{"compound": "tetragonal ordered Mg0.5Zn0.5In7", "space_group": "P4/mmm", "method": "r2SCAN meta-GGA", "⟨q_Bader⟩(Mg) [e]": 1.43, "⟨q_Bader⟩(Zn) [e]": -0.08, "⟨q_Bader⟩(In) [e]": -0.10}
{"compound": "NbCoSi", "space_group": "Pnma", "method": "r2SCAN meta-GGA", "⟨q_Bader⟩(Nb) [e]": 1.18, "⟨q_Bader⟩(Co) [e]": -0.65, "⟨q_Bader⟩(Si) [e]": -0.53}
{"compound": "hexagonal Hf6MnAl2", "space_group": "P-62m", "method": "r2SCAN meta-GGA", "⟨q_Bader⟩(Hf) [e]": 0.77, "⟨q_Bader⟩(Mn) [e]": -1.91, "⟨q_Bader⟩(Al) [e]": -1.35}
{"compound": "triclinic C17H11N5O2", "space_group": "P-1", "method": "r2SCAN+rVV10", "⟨q_Bader⟩(C) [e]": 0.16, "⟨q_Bader⟩(H) [e]": 0.10, "⟨q_Bader⟩(O) [e]": -0.51, "⟨q_Bader⟩(N) [e]": -0.55}
{"compound": "cubic Al5Se8", "space_group": "F-43m", "method": "r2SCAN meta-GGA", "⟨q_Bader⟩(Al) [e]": 2.23, "⟨q_Bader⟩(Se) [e]": -1.39}
{"compound": "triclinic Pr7C3Br10", "space_group": "P-1", "method": "r2SCAN+rVV10", "⟨q_Bader⟩(Pr) [e]": 1.69, "⟨q_Bader⟩(C) [e]": -1.42, "⟨q_Bader⟩(Br) [e]": -0.76}
{"compound": "tetragonal Sc5Ni2Si", "space_group": "I4/mcm", "method": "r2SCAN meta-GGA", "⟨q_Bader⟩(Sc) [e]": 1.34, "⟨q_Bader⟩(Ni) [e]": -2.01, "⟨q_Bader⟩(Si) [e]": -2.51}
{"compound": "triclinic C8H21Cl2NOPdS2", "space_group": "P-1", "method": "r2SCAN+rVV10", "⟨q_Bader⟩(N) [e]": -1.05, "⟨q_Bader⟩(H) [e]": 0.13, "⟨q_Bader⟩(Pd) [e]": 0.52, "⟨q_Bader⟩(C) [e]": 0.01, "⟨q_Bader⟩(O) [e]": -1.23, "⟨q_Bader⟩(S) [e]": 0.09}
{"compound": "hexagonal CaYPd4Sn2", "space_group": "P-6m2", "method": "r2SCAN meta-GGA", "⟨q_Bader⟩(Ca) [e]": 1.41, "⟨q_Bader⟩(Y) [e]": 1.80, "⟨q_Bader⟩(Pd) [e]": -0.89, "⟨q_Bader⟩(Sn) [e]": 0.18}
{"compound": "Pd5Pt4", "space_group": "I4/mmm", "method": "r2SCAN meta-GGA", "⟨q_Bader⟩(Pd) [e]": 0.07, "⟨q_Bader⟩(Pt) [e]": -0.09}
{"compound": "barringerite (diiron phosphide)", "method": "r2SCAN meta-GGA", "⟨q_Bader⟩(Fe) [e]": 0.41, "⟨q_Bader⟩(P) [e]": -0.83}
{"compound": "monoclinic RbNaMoS4", "space_group": "P21/m", "method": "r2SCAN+rVV10", "⟨q_Bader⟩(Rb) [e]": 0.84, "⟨q_Bader⟩(Na) [e]": 0.88, "⟨q_Bader⟩(Mo) [e]": 1.61, "⟨q_Bader⟩(S) [e]": -0.83}
{"compound": "ScPdZn3", "space_group": "Pm-3m", "method": "r2SCAN meta-GGA", "⟨q_Bader⟩(Sc) [e]": 1.55, "⟨q_Bader⟩(Pd) [e]": -1.05, "⟨q_Bader⟩(Zn) [e]": -0.17}
{"compound": "orthorhombic Gd2Ni3Si5", "space_group": "Ibam", "method": "r2SCAN meta-GGA", "⟨q_Bader⟩(Gd) [e]": 1.53, "⟨q_Bader⟩(Ni) [e]": -0.77, "⟨q_Bader⟩(Si) [e]": -0.15}
{"compound": "hexagonal TaVGeC", "space_group": "P63mc", "method": "r2SCAN meta-GGA", "⟨q_Bader⟩(Ta) [e]": 1.47, "⟨q_Bader⟩(V) [e]": 1.28, "⟨q_Bader⟩(Ge) [e]": -0.86, "⟨q_Bader⟩(C) [e]": -1.89}
{"compound": "trigonal Rh3Cu2Sb", "space_group": "P-3m1", "method": "r2SCAN meta-GGA", "⟨q_Bader⟩(Rh) [e]": -0.39, "⟨q_Bader⟩(Cu) [e]": 0.22, "⟨q_Bader⟩(Sb) [e]": 0.72}
{"compound": "Y4In3Te8", "space_group": "C2/m", "method": "r2SCAN+rVV10", "⟨q_Bader⟩(Y) [e]": 1.84, "⟨q_Bader⟩(In) [e]": 0.58, "⟨q_Bader⟩(Te) [e]": -1.13}
{"compound": "hexagonal Y3FeAl3Sn2", "space_group": "P-62m", "method": "r2SCAN meta-GGA", "⟨q_Bader⟩(Y) [e]": 1.56, "⟨q_Bader⟩(Fe) [e]": -1.74, "⟨q_Bader⟩(Al) [e]": 0.35, "⟨q_Bader⟩(Sn) [e]": -1.99}
{"compound": "orthorhombic Ca2RuP4", "space_group": "Pbca", "method": "r2SCAN meta-GGA", "⟨q_Bader⟩(Ca) [e]": 1.44, "⟨q_Bader⟩(Ru) [e]": 0.02, "⟨q_Bader⟩(P) [e]": -0.72}
{"compound": "orthorhombic HfNiAl4", "space_group": "Cmcm", "method": "r2SCAN meta-GGA", "⟨q_Bader⟩(Hf) [e]": 1.27, "⟨q_Bader⟩(Ni) [e]": -3.87, "⟨q_Bader⟩(Al) [e]": 0.65}
{"compound": "Sc2AsO2", "space_group": "I4/mmm", "method": "r2SCAN meta-GGA", "⟨q_Bader⟩(Sc) [e]": 1.98, "⟨q_Bader⟩(As) [e]": -1.29, "⟨q_Bader⟩(O) [e]": -1.33}
{"compound": "Ti5Ta5Ge6", "space_group": "Amm2", "method": "r2SCAN meta-GGA", "⟨q_Bader⟩(Ti) [e]": 1.14, "⟨q_Bader⟩(Ta) [e]": 0.64, "⟨q_Bader⟩(Ge) [e]": -1.48}
{"compound": "orthorhombic Na2PbInCl5", "space_group": "Cmc21", "method": "r2SCAN+rVV10", "⟨q_Bader⟩(Na) [e]": 0.89, "⟨q_Bader⟩(Pb) [e]": 1.31, "⟨q_Bader⟩(In) [e]": 0.77, "⟨q_Bader⟩(Cl) [e]": -0.77}
{"compound": "orthorhombic CdTlSb", "space_group": "Pnma", "method": "r2SCAN+rVV10", "⟨q_Bader⟩(Cd) [e]": 0.31, "⟨q_Bader⟩(Tl) [e]": 0.31, "⟨q_Bader⟩(Sb) [e]": -0.62}
{"compound": "triclinic AgRh2F12", "space_group": "P-1", "method": "r2SCAN+rVV10", "⟨q_Bader⟩(Ag) [e]": 1.30, "⟨q_Bader⟩(Rh) [e]": 2.28, "⟨q_Bader⟩(F) [e]": -0.49}
{"compound": "hexagonal CuZn7", "space_group": "P-6m2", "method": "r2SCAN meta-GGA", "⟨q_Bader⟩(Cu) [e]": -0.19, "⟨q_Bader⟩(Zn) [e]": 0.03}
{"compound": "MgRh2Zn8", "space_group": "C2/m", "method": "r2SCAN meta-GGA", "⟨q_Bader⟩(Mg) [e]": 1.58, "⟨q_Bader⟩(Rh) [e]": -0.87, "⟨q_Bader⟩(Zn) [e]": 0.02}
{"compound": "monoclinic C5H12N2O3", "space_group": "P2/c", "method": "r2SCAN+rVV10", "⟨q_Bader⟩(C) [e]": 0.79, "⟨q_Bader⟩(H) [e]": 0.19, "⟨q_Bader⟩(O) [e]": -1.19, "⟨q_Bader⟩(N) [e]": -1.34}
{"compound": "Mg3B7O13F boracite", "method": "r2SCAN meta-GGA", "⟨q_Bader⟩(Mg) [e]": 1.78, "⟨q_Bader⟩(B) [e]": 2.44, "⟨q_Bader⟩(O) [e]": -1.65, "⟨q_Bader⟩(F) [e]": -0.92}
{"compound": "tetragonal Ce2SnO2", "space_group": "I4/mmm", "method": "r2SCAN meta-GGA", "⟨q_Bader⟩(Ce) [e]": 1.94, "⟨q_Bader⟩(Sn) [e]": -1.26, "⟨q_Bader⟩(O) [e]": -1.31}
{"compound": "monoclinic C16H14N2O", "space_group": "P21/m", "method": "r2SCAN+rVV10", "⟨q_Bader⟩(C) [e]": 0.19, "⟨q_Bader⟩(H) [e]": 0.06, "⟨q_Bader⟩(O) [e]": -1.21, "⟨q_Bader⟩(N) [e]": -1.29}
{"compound": "orthorhombic AgAu6Ga", "space_group": "Amm2", "method": "r2SCAN meta-GGA", "⟨q_Bader⟩(Ag) [e]": 0.22, "⟨q_Bader⟩(Au) [e]": -0.14, "⟨q_Bader⟩(Ga) [e]": 0.64}